First-principles data

Measurements on MgSiN2 (Pna21) find a band gap of 5.6 eV (X-ray emission and absorption). DFT-HSE06 predicts that chalcopyrite MgSiN₂ has a calculated bandgap of 4.75 eV. DFT-r2SCAN predicts that RuCa₃ (R3̄c) has a calculated bandgap of 0.00 eV.